When an isolated slab with 8 metal-atom layers built from bulk P21/c ZrO$_2$ in the ($\bar{1}$01) orientation (with 3 × (O replaced by 2 F) on each face per 35 Å² cell) is calculated with r2SCAN+rVV10 (remark: not checked against measurements), the bond length averaged over surface fluorine atoms attached to 1 cation is 1.90 Å, the average net Bader charge of F with 1 cation neighbor at the surface is -0.68 e, the mean cation–F bond length for 2-coordinate F at the surface is 2.14 Å, the average Bader charge of 2-fold coordinated surface F is -0.75 e, the mean cation–O bond length for 3-coordinate O at the surface is 2.08 Å and the average Bader charge of 3-fold coordinated surface O is -1.28 e. We ran r2SCAN+rVV10 on a free-standing (011) slab of polar orthorhombic (Pca21) Hf$_{0.5}$Zr$_{0.5}$O$_2$ with 8 cation layers (polar axis c, Hf and Zr in alternate planes, with 1 × (F⁻ added on the positive face and O replaced by F on the negative face) per 37 Å² cell) (remark: not checked against measurements) and found that its mean bond length of F bound to 1 cation (at the polarization's positive face) is 1.91 Å, its mean Bader charge of F bound to 1 cation (at the polarization's positive face) is -0.69 e, its avg. O bond length (O CN = 2, positive polar face) is 1.98 Å, its average net atomic charge (Bader) of oxygen with 2 cation neighbors at the polarization's positive face is -1.25 e, its avg. O bond length (O CN = 3, positive polar face) is 2.10 Å and its average net atomic charge (Bader) of oxygen with 3 cation neighbors at the polarization's positive face is -1.29 e.